compound, system, theory, remark, equilibrium defect charge state across the full band gap of Si₀.₇₅Ge₀.₂₅ [e]
Si dangling bond (backed by three O) with added Cl near the interface of SiO2 on Si0.75Ge0.25(110) strained to Si, 4.3 angstroms inside the SiO₂ (amorphous) from interface 2, HSE06, one site in one model; shallow levels aren't counted; a lower structure may be missing, 0.00
"Si dangling bond (backed by one Ge, one O and one Si) with Al in place of the Si near the interface of HfO2/SiO2 on Si0.75Ge0.25(001) strained to Si", "0.6 Å into the Si₀.₇₅Ge₀.₂₅ from interface 1, its upper (001) face against SiO₂", r2SCAN, one site in one model; shallow levels aren't counted, 0.00